With HSE06 on r2SCAN geometries, we obtain for an O atom (bonded to 2 In and 2 Ga; 2.96 Å from the defect) at an O vacancy (charge 0; the missing O was bonded to 2 Ga and 1 Zn; nearest metals Ga at 1.6 Å, Zn at 1.6 Å, Ga at 1.7 Å, Zn at 3.1 Å and In at 3.3 Å) in amorphous InGaZnO$_{4}$ (remark: such values missed their lab check; a learned potential made the glass) a C_Q(¹⁷O) of 4.13 MHz.